Calculated properties

Task: estimate the B3LYP-D4/C-PCM result for the Si–Ge bond-breaking reaction of water with Si(GeH3)(OH)2-GeH3 (a cluster mimicking SiGe) promoted by F⁻(aq) (3 more waters included explicitly, 1 mol dm⁻³ etchant, proceeds directly with no adduct) (remark: this method missed its lab check; ωB97M-V's barriers for Ge and SiGe are far above those from measured etch rates).
Answer: ΔG at 25 °C from the lower to the upper of the two points defining the ωB97M-V barrier 76.7 kJ/mol

Task: estimate the a collision-limit estimate on ωB97M-V//PBE0-D3(BJ) result for the gas-phase reaction Ga(NMe2)(OiPr)2 → Ga(NMe2)(OiPr) + OiPr (remark: not checked against measurements).
Answer: log10(k∞,max/s⁻¹) at 200 °C -21.3, log10(k∞,max/s⁻¹) at 300 °C -14.1 and log10(k∞,max/s⁻¹) at 400 °C -9.0

Task: estimate the r2SCAN result for a C–Ni defect pair (C_Si–Ni_i) in Si-I (charge 0, Cs symmetry, local vibrational mode: the highest of 3 found about its light atoms) (remark: further local modes may be missing).
Answer: mode frequency (harmonic) 614 1/cm, harmonic mode frequency ω (64-site supercell, Brillouin zone sampled at one point) 609 1/cm and vibrational frequency in the harmonic approximation with the defect's C labelled as ¹³C rather than ¹²C 594 1/cm

Task: estimate the PBEsol + Landauer transport result for the Σ19 (116)[1-10] symmetric tilt grain boundary in CsCl-type RuAl (remark: the same calculation in r2SCAN missed its lab check on pure metals' clean boundaries; its magnetic state is unsure).
Answer: spin-up areal resistance 1.17 fΩ m² and spin-down RA product 1.17 fΩ m²

Q: What does r2SCAN+rVV10 give for one Ag atom on free-standing monolayer graphene with a pore from four removed atoms (one C and its three nearest neighbours) edged by 6 atoms each bearing one H (activated state for permeation through the membrane)?
A: The out-of-plane distance from the centre plane of the sheet is 0.04 Å, the Ag Bader charge is 0.55 e, the Hirshfeld moment on Ag is 0.04 Bohr magnetons, the M_tot is 1 Bohr magnetons, the minimum Ag–H distance is 2.08 Å and the minimum Ag–C distance is 2.29 Å.

Task: estimate the HISS result for substitutional Co in Ge-I (spin magnetic moments of 1 and 2 μB in charge states 0 and -1, respectively) (remark: may be a broken-symmetry spin state; depends on the cell's size; such values missed their lab check).
Answer: relaxation energy in charge state 0, from the equilibrium geometry of charge state -1 0.04 eV, Huang-Rhys parameter for charge state 0, from the relaxed geometry of charge state -1 3.4, energy of the effective phonon mode at charge 0, 1D configuration coordinate for the 0/-1 transition 12 meV, relaxation energy in charge state -1, from the equilibrium geometry of charge state 0 0.05 eV, Huang-Rhys parameter for charge state -1, from the relaxed geometry of charge state 0 3.6 and energy of the effective phonon mode at charge -1, 1D configuration coordinate for the 0/-1 transition 14 meV

Q: What does ωB97M-V//ωB97X-D3(BJ) give for gaseous Ir(OMe)3⁺ (cation of: trimethoxoiridium)?
A: The spin multiplicity of the ground state is 2.

Task: estimate the r2SCAN result for an O atom (bonded to 3 In and 1 Zn; to 2 In and 1 Zn without the defect; 3.46 Å from the defect) at an O vacancy holding one H (charge -1; as H on metal; the missing O was bonded to 2 In, 1 Ga and 1 Zn; nearest metals Zn at 1.8 Å, Ga at 1.9 Å, In at 2.0 Å, In at 2.6 Å and In at 3.8 Å) in amorphous InGaZnO4 with a low mass density of 5.24 g cm⁻³ (remark: not checked against measurements; a learned potential made the glass; it may ionize in a larger cell; metals trap two of the electrons, and in HSE06 such forms are almost never as stable as charge +1; without the cell's charged background, about 0.2 eV higher per unit of positive charge; with the core hole its sign may differ).
Answer: initial-state O 1s core-level shift (CLS) from the mean O binding energy in the defect-free film -0.40 eV and O 1s BE shift (initial state only, same atom, defective minus pristine) 0.23 eV

Q: What does rev-vdW-DF2//r2SCAN+rVV10 give for the reaction Ti* + CH3OH(g) → Ti(OCH3)* + H* (on O) at a top Ti atom (originally bonded to 5 O) on bare anatase TiO2 (101) slab (surface area of 1.55 nm² per cell) (remark: not checked against measurements)?
A: The reaction energy of the ligand's uptake is -0.83 eV.

Task: estimate the transition-state theory on HSE06-D3(BJ)//r2SCAN+rVV10 result for dichlorobis(cyclopentadienyl)hafnium adsorbed on a full inhibitor layer of bis(dimethylamino)dimethylsilane (bound by SiMe2(NMe2)2 + H* → SiC4H12N* + C2H7N; 2.1 per nm²) on non-crystalline SiO2 with 4.1 surface OH groups per square nanometer (A = 1.45 nm² per cell) (remark: not checked against measurements; one patch of a glass that a learned potential made; the slab has a lower form; with estimated vibrations).
Answer: Arrhenius Ea for molecular desorption at 250 °C 0.84 eV, log10 of the rate coefficient for molecular desorption in s⁻¹ at 150 °C 7.6, log10 of the rate coefficient for molecular desorption in s⁻¹ at 250 °C 9.5 and log10 of the rate coefficient for molecular desorption in s⁻¹ at 350 °C 10.8

Task: estimate the rev-vdW-DF2//r2SCAN+rVV10 result for tetrakis(dimethylamido)hafnium adsorbed on a full inhibitor layer of acetic acid (bound by AcOH → C2H3O2* + ½ H2; 7.6 per nm²), less one molecule per cell, on bare Ru(0001) (1.57 nm² cell) (remark: not checked against measurements).
Answer: molecular adsorption energy (negative if bound) -0.51 eV

Q: What does detailed balance with unit sticking on rev-vdW-DF2 give for SiCl3N(CH3)2 adsorbed on Si-terminated MnP-type RhSi(011) (axes b < a < c) (remark: this method missed its lab check on binding energies)?
A: The log10 k_des (s⁻¹) at 200 °C is 8.6, the log10 k_des (s⁻¹) at 300 °C is 10.3 and the log10 k_des (s⁻¹) at 400 °C is 11.4.

Task: estimate the transition-state theory on r2SCAN+rVV10 result for the reaction Si-O + H2O → Si-OH + H-O of one molecule with one Si-O bond in Si22C22O33H66 supercell representing low-k OSG (SiCOH) with one terminal methyl per Si (single typical site: bond length 1.63 Å, Si under attack with 3 O and 1 C neighbors, departing O with 2 Si neighbors and a bond angle of 148°) (remark: not checked against measurements; the glass is a bond-switching model; may be several orders of magnitude too high; rough, as the saddle's unstable mode wasn't resolved; no tunnelling or back reaction).
Answer: decadic logarithm of the rate coefficient in s⁻¹ for a molecule in the site neighbouring the bond at 25 °C -15.9 and log10 of the number of reactions per bond per second at 25 °C when equilibrated with the gas at 1 bar -19.3

Task: estimate the RPBE on rescaled r2SCAN geometries result for the bound F–vacancy pair, with the vacancy on the Mo site, in Mo3Si (Pm-3n) (F coordination: 3 Mo + 3 Si, incl. E_f of the Mo vacancy, μ_F from F2(g), μ_Mo from elemental Mo) (remark: not checked against measurements).
Answer: solution energy without ZPE correction 1.22 eV and zero-point-corrected dissolution energy (zero-point term from r²SCAN) 1.24 eV

Q: What does RPBE//rev-vdW-DF2 give for CH2OH(ads) on Mo(110) precovered with cyclopentadienyl (Cp) groups at 2.3 per nm² (in-plane cell area 1.75 nm²) (remark: the same calculation in rev-vdW-DF2 missed its lab check on clean surfaces; the clean surface's cell may differ in width)?
A: The adsorption energy difference from the bare surface (positive if weaker) is 0.46 eV.

Q: What does optB88-vdW//rev-vdW-DF2 give for CH2CHCH2* dissociation to CH2CCH2* + H* at the (211) surface of iridium (remark: the same calculation in rev-vdW-DF2 missed its lab check)?
A: The reaction barrier measured from the adsorbed reactant is 0.79 eV.

Q: What does ωB97M-V/SMD//B3LYP-D4 with no outer waters and a literature proton hydration energy give for the acid dissociation [WF5(OH)] ⇌ [WOF5]⁻ + H⁺ in water (remark: this method missed its lab check; the method's mean absolute error on like measurements is 4.1 log units)?
A: The −log₁₀ Ka (T = 25 °C) is -18.9 and the standard reaction free energy ΔG° at 25 °C is -107.6 kJ/mol.

Task: estimate the r2SCAN result for a Cl-on-O substitution in monoclinic Ga2O3 (charge state +1, at the O site coordinated by 3 Ga at 1.84–1.94 Å).
Answer: Bader charge on a single Ga atom at 2.3 Å from the defect centre 1.86 e, 2-atom average of the Ga net atomic charge (Bader) at 2.4 Å from the defect center 1.96 e, 2-atom average of the O net atomic charge (Bader) at 2.8 Å from the defect center -1.29 e, 3-atom average of the O net atomic charge (Bader) at 2.9 Å from the defect center -1.30 e, 3-atom average of the O net atomic charge (Bader) at 3.0 Å from the defect center -1.29 e and 3-atom average of the O net atomic charge (Bader) at 3.1 Å from the defect center -1.29 e

Task: estimate the r2SCAN+rVV10 result for layered hexagonal Al0.67Sc0.33N alloyed with La (16.7% of the cation sublattice), flat layers imposed (zero stress, one Al24Sc16La8N48 special quasirandom structure (SQS)) (remark: not checked against measurements).
Answer: energy relative to the wurtzite-type (B4) structure 150.2 meV per formula unit

Q: What does r2SCAN+rVV10 give for an isolated Mo adatom on W(110) with 0.25 ML of Mo substituted into the surface layer (remark: the added element's arrangement is assumed)?
A: The nearest W neighbor distance at the minimum-energy binding site is 2.44 Å, the adatom height at the lowest-energy site, relative to the outermost atom of the clean surface is 1.82 Å, the q_Bader at the most stable adsorption site is -0.11 e and the abs(μ_spin) on the adatom (Hirshfeld, lowest site) is 0.00 Bohr magnetons.

Task: estimate the RPBE//r2SCAN+rVV10 result for the etch reaction AlF3(s) + 2 C2H6(g) → AlF(C2H5)2(g) + 2 HF(g) of bulk AlF3 (R-3c) (remark: only r2SCAN+rVV10 has a lab check's verdict).
Answer: energy change of the overall reaction per etched atom 5.61 eV

Task: estimate the r2SCAN result for a metal with a share of the trapped electrons at an O vacancy holding one H (charge -1; with two electrons trapped on metals) in amorphous multicomponent oxide with In, Ga and Zn cations in a mole ratio of 1:2:1 (remark: such values missed their lab check; a learned potential made the glass; some sites may ionize in a larger cell; some sites aren't minima in HSE06; some sites include a lasting rearrangement of the glass; most sites are probably less stable than at charge +1).
Answer: ⁷¹Ga nuclear quadrupole coupling constant C_Q (mean absolute value, 8 sites with Ga in that position) 21.5 MHz, smallest magnitude of the ⁷¹Ga quadrupole coupling constant C_Q over 8 sites where the metal is Ga 9.2 MHz, greatest absolute value of e²qQ/h (C_Q) for ⁷¹Ga among 8 such sites occupied by gallium 32.0 MHz and ⁷¹Ga NMR C_Q magnitude spread (1σ, 8 sites where that atom is Ga) 7.9 MHz

Q: What does r2SCAN-D4//ωB97X-D3(BJ) give for the gas-phase dissociation tBu-dad → (CH3)2CNCHCHNC(CH3)3 + CH3 (parent molecule: 1,4-di-tert-butyl-1,4-diazabutadiene) (remark: not checked against measurements)?
A: The bond dissociation energy D_0 is 2.34 eV.

Q: What does optB88-vdW//rev-vdW-DF2 give for the reaction CH3N* → CH3* + N* on Al-terminated Al3Ta(110) (remark: not checked against measurements)?
A: The ΔEr (each adsorbed species calculated separately) is 0.25 eV.